crystal; system; functional; remark; Hf 4f7/2 binding energy (referenced to the vacuum level of the adsorbate-free surface, calibrated to one measured line) [eV]
hydroxylated monoclinic HfO2(001) surface (7.6 bridging OH/nm²); "surface Hf atom (bonded to 6 O, and to N of the adsorbate; 1.0 Å below the adsorbate-free surface's top heavy atom; one of 2 alike) beside intact adsorbed Hf(NMe2)4, coverage 0.95 per nm²"; PBEsol ΔSCF on r²SCAN+rVV10 geometries; "its lab check passed, but had no case like this; its calibration, in a metal, may not carry over; at best metastable, as a reacted form is lower; less sure for a transition metal in a compound"; 20.85